[DFT-PBE] Cu (Fm-3m): electronic density of states near the Fermi level (within about 0.2 eV) = 0.293 states/eV per atom, mean Fermi speed = 11.25 10⁵ m/s
[DFT-PBE] cuprostibite (Cu2Sb), (001)-oriented surface, film thickness 6.2 Å: average nearest-neighbor distance ⟨d_NN⟩ = 2.625 Å, film thickness t from the outermost nuclear positions = 4.004 Å, minimum interatomic distance = 2.516 Å
[DFT-PBEsol] Ta4N4Se3S (I4mm): density ρ = 10.84 g/cm^3, average nearest-neighbor distance ⟨d_NN⟩ = 2.320 Å, a-axis lattice constant = 5.078 Å, c-axis length = 12.46 Å, mean nearest-neighbour (NN) distance of sulfur for a coordination number of 13 = 2.901 Å, mean nearest-neighbour (NN) distance of selenium for a coordination number of 13 = 2.908 Å
[DFT-PBEsol] Na3P2NO6 (Imm2): density ρ = 2.262 g/cm^3, average nearest-neighbor distance ⟨d_NN⟩ = 1.682 Å, a-axis lattice constant = 5.702 Å, b-axis lattice constant = 10.33 Å, c-axis length = 6.004 Å, mean nearest-neighbour (NN) distance of nitrogen for a coordination number of 2 = 1.268 Å
[DFT-PBEsol] Fe2CoNi2 (I4mm), (110) surface, 6.9 Å film: work function = 4.71 eV
[DFT-PBE] L12 LaSn3 (Pm-3m): calculated band-gap energy = 0.00 eV [observed: band gap = 0 eV (a metal, no gap)]
[DFT (LDA)] In3AlO6 (R3), Cd(In) defect (site 1 of 3), substitution level 1/12 (remark: doubtful: it includes the strain energy of another functional's geometry): energy of substitution = 3.10 eV
[DFT-PBE] BaSrNF (R3m): K_0 = 47 GPa
[rev-vdW-DF2] SnGeS4 (P-3m1), P(S) defect (next to 3 Ge), substitution level 1/16: energy of substitution = 1.76 eV
[DFT-PBE] Al7P3As4 (C2): calculated maximum gap around the Fermi energy = 1.508 eV, calculated E_gap (HOMO-LUMO) = 1.508 eV
[MACE-MPA-0 (machine-learned potential)] MgCuSn (F-43m), Li substituting for Mg, 1 in 8: energy of substitution = 0.08 eV
[DFT-PBE] anatase HfO2 (I41/amd), neutral O(i) defect, Hf-rich environment, 30 atoms per supercell (remark: doubtful: it includes the strain energy of another functional's geometry): E_f = 6.22 eV